Compound & Symmetry & Case & Theory & Remark & Result \\
\hline
B2 AlNi & #221 & - & HISS & - & density of states within about 0.4 eV of the Fermi level 0.269 states/eV per atom \\
Nb$_2$Ta$_2$GeSi & #99 & using the Ta$_2$Zr$_2$GeSi cell parameters & DFT (PBEsol) & - & lowest optical phonon at the zone centre (negative if imaginary) 69.15 cm⁻¹ \\
InB$_3$N$_4$ & #6 & - & PET-MAD-S 1.6 (machine-learned potential) & without LO-TO splitting & highest zone-center phonon 1275 cm-1 \\
SrAg2PbS4 & I-42m & -1.5% uniaxial strain along [100] & HSE06 hybrid DFT & doubtful: the cells may differ in a second way, such as a distortion that only some of them made, so their differences needn't come from the stated change & volume 23.7 Å³/atom \\
LuLa$_3$O$_6$ & #156 & - & DFT (PBEsol) & without LO-TO splitting & highest zone-center phonon 546 cm-1 \\
rock-salt SrTe & Fm-3m & - & r2SCAN meta-GGA & - & formation energy -2.04 eV/atom \\
BaCaMg$_4$Sb$_2$Bi$_2$ & #8 & - & DFT (PBEsol) & - & computed band gap 0.73 eV \\
Zn$_4$BeSe$_3$Te$_2$ & #44 & -1.5% [010] uniaxial strain, lateral dimensions fixed & r2SCAN meta-GGA & - & static dielectric constant 9.6 \\
AgPtW & #129 & +2.4% biaxial strain parallel to (001) & PET-OMat-S (machine-learned potential) & - & volume 16.7 Å³/atom \\
Hf$_4$C$_2$AsSe & #187 & - & r2SCAN+SOC & - & density of states within about 0.2 eV of the Fermi level 0.317 states/eV per atom \\
AgGaSTe & Cc & - & DFT (PBEsol) & - & volume 25.0 Å³/atom \\
CuMoCo & #129 & using the TiMoCu cell parameters & HSE06 hybrid DFT & - & density of states within about 0.2 eV of the Fermi level 0.381 states/eV per atom \\
Cu$_4$FeS$_4$ & #121 & - & DFT (PBEsol) & - & magnetic moment 0.44 μB/atom \\
LiY2AuO2Te2 & P-4m2 & - & MACE-MPA-0 (machine-learned potential) & - & lowest optical phonon at the zone centre (negative if imaginary) 34.92 cm⁻¹ \\
CrV$_3$ & #123 & - & DFT (PBEsol) & without LO-TO splitting & highest zone-center phonon 302 cm-1 \\
LaH$_2$Br & #166 & under 4.5 GPa & r2SCAN+D3(BJ) & - & volume 16.8 Å³/atom \\